DFT results

According to DFT (PBEsol), rhombohedral WSiC2 (space group R3m, No. 160) has a density of states N(E) averaged over approximately E_F ± 0.4 eV of 0.407 states/eV per atom. At the DFT (PBEsol) level, a neutral Ni vacancy (next to 4 Co and 8 Ni) in MnCoNi6 (space group P4/mmm) (32-atom cell, from the pure elements) shows a defect formation enthalpy ΔH_f of 1.8 eV. According to r²SCAN+SOC, Sc substituting for Ti in TiB (space group Pnma) (1 in 16) has a density of states N(E) averaged over approximately E_F ± 0.4 eV of 0.503 states/eV per atom. At the PW91 level, tetragonal PbSnTe2 (space group P4/mmm, No. 123) shows a theoretical band gap E_g of 0.0 eV. At the DFT (PBE) level, monoclinic TiGe2O6 (space group C2, No. 5) shows an average high-frequency dielectric constant of 3.201 and a mean long-wavelength refractive index of 1.789. According to GLLB-SC, rhombohedral Cd2SSe (space group R3m, No. 160) has a theoretical band gap E_g of 1.7 eV. At the DFT (PBE) level, a neutral Ga-on-Se antisite defect (GaSe) in a sheet of GaSe (cell size N_atoms = 36) shows a distance between the outermost atomic planes of 4.923 angstrom, a mean radial displacement of the defect's first coordination shell (positive outward) of 0.158 angstrom and a displacement d_max of the most displaced host atom of 0.191 angstrom. At the PET-MAD-S 1.6 (machine-learned potential) level, monoclinic In5P3As2 (space group Cm, No. 8) (remark: without LO-TO splitting) shows a maximum zone-center phonon frequency (no LO-TO splitting) of 324 cm^-1.